At the r²SCAN level, BaBe2(BO3)2 [Fddd, #70] shows a highest phonon frequency of 1459 cm-1, a highest longitudinal phonon frequency at gamma of 1459 cm-1, a mean phonon frequency of 586 cm-1, a Debye temperature of the mean phonon frequency of 1125 K, a widest phonon gap of 199 cm-1 and a zero point energy of 109.0 meV/atom. At the r²SCAN level, YAgO2 [P6_3/mmc, #194] shows a highest phonon frequency of 650 cm-1, a mean phonon frequency of 279 cm-1, a Debye temperature of the mean phonon frequency of 534 K, a widest phonon gap of 20 cm-1, a zero point energy of 51.8 meV/atom and an isochoric specific heat at 298 K of 0.363 J/(g K). According to r²SCAN, Ni8Ge [I4/mmm, #139] has a highest phonon frequency of 297 cm-1, a mean phonon frequency of 202 cm-1, a Debye temperature of the mean phonon frequency of 387 K, a widest phonon gap of 0 cm-1, a zero point energy of 37.5 meV/atom and an isochoric specific heat at 298 K of 0.381 J/(g K). According to r²SCAN+rVV10, He [Fm-3m] has a highest phonon frequency of 15 cm-1, a mean phonon frequency of 10 cm-1, a Debye temperature of the mean phonon frequency of 19 K, a widest phonon gap of 0 cm-1, a zero point energy of 1.8 meV/atom and an isochoric specific heat at 298 K of 6.23 J/(g K). According to r²SCAN+rVV10, Mn2PtSe6 [C2/m, #12] (remark: may be too low, without LO-TO splitting) has a highest phonon frequency of 296 cm-1. At the r²SCAN+U level, FrWF6 [C2/c] shows a highest phonon frequency of 684 cm-1. At the r²SCAN level, Gd2MgIrO6 [P21/c] (remark: may be too low, without LO-TO splitting) shows a highest phonon frequency of 684 cm-1. According to r²SCAN, inverse perovskite Sc3InN has a highest phonon frequency of 493 cm-1, a mean phonon frequency of 248 cm-1, a Debye temperature of the mean phonon frequency of 476 K, a widest phonon gap of 91 cm-1, a zero point energy of 46.1 meV/atom and an isochoric specific heat at 298 K of 0.413 J/(g K). According to r²SCAN+rVV10, cesium hexachlororhenate (Cs2ReCl6) [Fm-3m, #225] has a highest phonon frequency of 341 cm-1, a mean phonon frequency of 149 cm-1, a Debye temperature of the mean phonon frequency of 286 K, a widest phonon gap of 107 cm-1, a zero point energy of 27.7 meV/atom and an isochoric specific heat at 298 K of 0.319 J/(g K). At the r²SCAN level, Dy3ReO7 [C222_1, #20] shows a highest phonon frequency of 813 cm-1, a highest longitudinal phonon frequency at gamma of 813 cm-1, a mean phonon frequency of 329 cm-1, a Debye temperature of the mean phonon frequency of 631 K, a widest phonon gap of 30 cm-1 and a zero point energy of 61.1 meV/atom. According to r²SCAN, BaSrSn [Pnma, #62] has a highest phonon frequency of 137 cm-1, a highest longitudinal phonon frequency at gamma of 137 cm-1, a mean phonon frequency of 82 cm-1, a Debye temperature of the mean phonon frequency of 156 K, a widest phonon gap of 0 cm-1 and a zero point energy of 15.2 meV/atom. At the r²SCAN level, Ba2Ta2TeO10 [Pbca] shows a highest phonon frequency of 877 cm-1, a highest longitudinal phonon frequency at gamma of 877 cm-1, a mean phonon frequency of 354 cm-1, a Debye temperature of the mean phonon frequency of 679 K, a widest phonon gap of 61 cm-1 and a zero point energy of 65.8 meV/atom.